DFT results

Task: estimate the DFT-HSE06 result for the (001) manganese phosphorus trisulfide surface (No. 12) (top layer 3 S, then P, from the bulk band edges).
Answer: ionization energy 6.7 eV

Q: What does DFT-r2SCAN give for a neutral O vacancy in niobium dioxide (No. 88) (16f (0.11, 0.39, 0.49), under oxygen-rich growth conditions)?
A: The defect formation enthalpy ΔH<sub>f</sub> is 6.2 eV.

Task: estimate the DFT-HSE06 result for the vacancy–Li complex (V<sub>Ge</sub>–Li<sub>i</sub>) in diamond-cubic germanium (remark: the atom fills the vacancy; another spin is within 0.1 eV).
Answer: total magnetic moment in charge state 0 1 μB and total magnetic moment in charge state -1 2 μB

Task: estimate the DFT-r2SCAN result for the (010) facet of Ba<sub>4</sub>RuIr<sub>2</sub>O<sub>10</sub> (barium ruthenium iridium oxide) (No. 36) (top layer 2 O, then 2 Ba and RuIrO<sub>2</sub>, from the bulk band edges).
Answer: ionization energy 2.6 eV

Q: What does r2SCAN+rVV10 with HSE06 band edges give for a Sb atom occupying a Te lattice site in KLaTe<sub>2</sub> (potassium lanthanum telluride) (No. 166)?
A: The no. of unpaired e⁻ (charge +3) is 0.00, the no. of unpaired e⁻ (charge 0) is 1 and the no. of unpaired e⁻ (charge -1) is 0.00.

Task: estimate the DFT-r2SCAN result for the (001) facet of La<sub>3</sub>Nb<sub>8</sub>O<sub>24</sub> (lanthanum niobium oxide) (No. 12) (top layer half a layer of O, then 4 Nb).
Answer: mean surface energy γ 1.04 J m-2 and mean direction-averaged surface stress (tensile positive) 1.1 N/m

Task: estimate the r2SCAN with HSE06 band edges result for a Sn vacancy in orthorhombic dicalcium stannide (remark: further charges may be stable).
Answer: no. of unpaired e⁻ (charge +1) 1 and no. of unpaired e⁻ (charge 0) 2

Task: estimate the r2SCAN+rVV10 result for the (001) As<sub>2</sub>Ca<sub>2</sub>OSr<sub>2</sub> surface (No. 139) (top layer Sr, then As).
Answer: outward shift δz of outer Sr atoms with respect to mid-slab -0.06 Å

Q: What does r2SCAN with HSE06 band edges give for the H interstitial in S<sub>2</sub>SeZn<sub>3</sub> (No. 9) (growth conditions giving the lowest defect formation energy)?
A: The E<sub>f</sub>(q = +1, E<sub>F</sub> = E<sub>VBM</sub>) is 0.60 eV and the E<sub>f</sub>(q = -1, E<sub>F</sub> = E<sub>VBM</sub>) is 4.35 eV.

Q: What does DFT-HSE06 give for the (30-1) surface of Cd2OS (Cm) (ending in CdOS (out of CdO2S2) over Cd, from the bulk band edges)?
A: The ionization energy is 6.6 eV.

Q: What does r2SCAN with HSE06 band edges give for O on the As site in AsBBa<sub>3</sub>O<sub>3</sub> (No. 194)?
A: The zero-phonon transition energy for hole capture by the q = 0 defect is 1.27 eV, the relaxation energy for hole capture in charge state 0 is 0.72 eV, the mean phonon energy ħω for hole capture at q = 0 is 29 meV, the lower bound on the electron–phonon coupling strength (Huang–Rhys S) for hole capture at defect charge 0 is 24.6, the classical energy barrier for hole capture by multiphonon emission at charge 0 is 0.10 eV and the luminescence peak if a centre of charge 0 captures a hole radiatively is 0.55 eV.

Q: What does DFT-r2SCAN give for the (001) facet of DyAgSe<sub>2</sub> (dysprosium silver selenide) (No. 19) (top layer Se, then DyAg, Se and Se, from the bulk band edges) (remark: 4f levels left out)?
A: The electron affinity (EA) is 4.4 eV.

Q: What does DFT-r2SCAN give for the (021) BLiO<sub>8</sub>S<sub>2</sub> surface (No. 7) (top layer half a layer of O, then O, O (out of 3 O) and 2 O and, on the other side, top layer 2 O (out of 3 O), then half a layer of O and O)?
A: The mean surface energy γ is 0.43 J m-2, the occupied surface-state energy relative to the VBM is 2.41 eV, the E<sub>CBM</sub> − E<sub>SS</sub> (lowest unoccupied surface state) is 1.21 eV and the mean direction-averaged surface stress (tensile positive) is -0.1 N/m.

Q: What does DFT-r2SCAN give for the (100) facet of BaCuScS<sub>3</sub> (barium copper scandium sulfide) (No. 63) (top layer BaCuScS<sub>3</sub>, then BaCuScS<sub>3</sub>)?
A: The outward shift δz of outer Sc atoms with respect to mid-slab is -0.45 Å, the outward shift δz of outer Ba atoms with respect to mid-slab is 0.11 Å and the outward shift δz of outer Cu atoms with respect to mid-slab is -0.29 Å.

Q: What does DFT-r2SCAN give for a neutral Ir vacancy in C15 Ir<sub>2</sub>Y (at the Ir-rich extreme)?
A: The formation energy without structural relaxation is 2.56 eV and the change in net magnetisation is 0.0 μB.

Q: What does r2SCAN+rVV10 with HSE06 band edges give for a Ta atom occupying a Bi lattice site in BiSbTe<sub>3</sub> (No. 10) (growth conditions giving the lowest defect formation energy) (remark: further charges may be stable)?
A: The formation energy with the Fermi level at midgap is 1.12 eV.

Q: What does DFT-r2SCAN give for the Ge_Li + Li_Ge antisite pair in lithium orthogermanate (No. 63) (charge: 0) (remark: ends as another defect, in which an exchanged atom lies far from the site that it was given)?
A: The E<sub>f</sub> (close antisite pair) is 4.02 eV.

Task: estimate the DFT-r2SCAN result for the (001) facet of RhSnS (rhodium tin sulfide) (No. 14) (top layer Sn, then RhS, from the bulk band edges).
Answer: ionization energy 4.7 eV

Task: estimate the r2SCAN+rVV10 result for a neutral Se vacancy in Mg5TeSe4 (I-4m2) (site 4f at 0 0.5 0.64, Se-rich).
Answer: formation energy without structural relaxation 4.88 eV and change in net magnetisation 0.0 μB

Task: estimate the DFT-r2SCAN result for a dilute Sn solute in tau-MnAl (P4/mmm) (remark: it replaces Al; with a chemical potential of -0.6 eV for the replaced atom).
Answer: solution energy referenced to the solute's elemental chemical potential 0.37 eV

Q: What does DFT-r2SCAN give for a dilute C solute on Si's site in B20 MnSi (P213)?
A: The dissolution energy at saturation is 3.45 eV, the solute misfit volume is -5.7 Å³ per solute atom and the magnetic moment m of the solute is -0.3 μB.

Task: estimate the r2SCAN with HSE06 band edges result for S vacancy in K3Ge(OH)S3·H2O (P-1) (site 2i at 0.23 0.27 0.91, in equilibrium with the phases into which the crystal would decompose) (remark: further charges may be stable).
Answer: formation energy with the Fermi level at midgap 1.68 eV

Task: estimate the r2SCAN with HSE06 band edges result for a Zr atom occupying a Sc lattice site in BaAgScS<sub>3</sub> (barium silver scandium sulfide) (No. 62) (growth conditions giving the lowest defect formation energy) (remark: further charges may be stable).
Answer: E<sub>f</sub>(q = +1, E<sub>F</sub> = E<sub>VBM</sub>) -0.53 eV, E<sub>f</sub>(q = 0, E<sub>F</sub> = E<sub>VBM</sub>) 0.93 eV and E<sub>f</sub>(q = -1, E<sub>F</sub> = E<sub>VBM</sub>) 3.32 eV

Q: What does DFT-r2SCAN give for the (001) facet of LaPd<sub>2</sub>O<sub>4</sub> (lanthanum palladium oxide) (No. 88) (top layer half a layer of O, then La)?
A: The electron work function is 4.3 eV.

Task: estimate the HSE06 on a learned potential's paths result for Ba vacancy (Vac<sub>Ba</sub>) diffusion in Ba<sub>2</sub>V<sub>3</sub>O<sub>9</sub> (barium vanadium oxide) (No. 4) (ion charge: 2, path: the easiest).
Answer: activation energy for migration 1.18 eV

Q: What does r2SCAN with HSE06 band edges give for the Li interstitial in BeCN<sub>2</sub> (No. 119) (remark: further charges may be stable)?
A: The zero-phonon transition energy for hole capture by the q = 0 defect is 3.09 eV, the relaxation energy for hole capture in charge state 0 is 2.12 eV, the mean phonon energy ħω for hole capture at q = 0 is 100 meV, the lower bound on the electron–phonon coupling strength (Huang–Rhys S) for hole capture at defect charge 0 is 21.1 and the classical energy barrier for hole capture by multiphonon emission at charge 0 is 0.11 eV.

Task: estimate the DFT-HSE06 result for interstitial H in AgCu2NbSe4 (P-42m).
Answer: (+/0) CTL above the VBM 1.03 eV, (+/0) CTL below the CBM 0.99 eV, (0/−) CTL above the VBM 1.18 eV and (0/−) CTL below the CBM 0.84 eV

Q: What does DFT-HSE06 give for the Cl–vacancy complex (Cl<sub>C</sub>–V<sub>C</sub>) in 4H-silicon carbide (remark: Cl_C–v_C(-1) has rearranged away from the named sites)?
A: The total magnetic moment in charge state -1 is 0 μB.

Task: estimate the r2SCAN with HSE06 band edges result for a Cu vacancy in Cu<sub>2</sub>GeS<sub>4</sub>Sr (No. 154) (growth conditions giving the lowest defect formation energy).
Answer: E<sub>f</sub>(q = 0, E<sub>F</sub> = E<sub>VBM</sub>) 0.94 eV and E<sub>f</sub>(q = -1, E<sub>F</sub> = E<sub>VBM</sub>) 1.02 eV

Task: estimate the DFT-HSE06 result for the (310) surface of In4Sn3O12 (P1) (ending in SnO3 over In3Sn2O6, from the bulk band edges).
Answer: electron affinity (EA) 4.8 eV

Task: estimate the DFT-r2SCAN result for a neutral P vacancy in EuPdP (europium palladium phosphide) (No. 194) (at the P-rich extreme).
Answer: defect formation enthalpy ΔH<sub>f</sub> 3.1 eV

Q: What does DFT-r2SCAN give for Cu migration by the interstitial mechanism in Si2N2O (orthorhombic, charge 0, unpaired electrons: 1) (remark: this method missed its lab check)?
A: The [0 0 1] migration barrier is 0.28 eV.